## TiIr2 (space group Cmcm)
r²SCAN results
net magnetic moment: 0.00 μB per atom

## monoclinic Mg₄Ta₆Mo₆InGeC₉ (space group No. 12)
r²SCAN results
net magnetic moment: 0.00 μB per atom

## rhombohedral Sr₂PdSe (space group No. 166)
r2SCANh results
net magnetic moment: 0.00 μB per atom

## tetragonal Sr₄UON₄ (space group No. 87)
r²SCAN results
net magnetic moment: 0.00 μB per atom

## triclinic Ga₁₄O₂₀S (space group No. 2)
HSE06 results
net magnetic moment: 0.00 μB per atom

## RuGaAl (space group P4/nmm)
r²SCAN results
net magnetic moment: 0.00 μB per atom

## 1T-VS₂
r²SCAN results
remark: the magnetic order is undecided
net magnetic moment: 0.33 μB per atom

## cubic Sc₄Co₇Ge₆ (space group No. 229)
r²SCAN results
net magnetic moment: 0.00 μB per atom

## monoclinic Ti₃TaVO₁₁ (space group No. 11)
r2SCAN+rVV10 results
net magnetic moment: 0.00 μB per atom

## cubic Cd₄Be₃Si₃O₁₂Se (space group No. 218)
r²SCAN results
net magnetic moment: 0.00 μB per atom

## cubic Sr₄Ta₆O₁₉ (space group No. 197)
r²SCAN results
net magnetic moment: 0.00 μB per atom

## hexagonal Sc₃Ni₁₃B₂ (space group No. 191)
r²SCAN results
remark: the magnetic order is undecided
net magnetic moment: 0.00 μB per atom

## triclinic CuMgTeSe₃O₁₀ (space group No. 1)
r2SCAN+rVV10 results
net magnetic moment: 0.00 μB per atom

## CuSc2Ti8N8 (space group C2)
r²SCAN results
net magnetic moment: 0.00 μB per atom

## trigonal RuIr₂ (space group No. 164)
r²SCAN results
net magnetic moment: 0.00 μB per atom

## tetragonal Sc₂Hf₃C₂N₃ (space group No. 139)
r²SCAN results
net magnetic moment: 0.00 μB per atom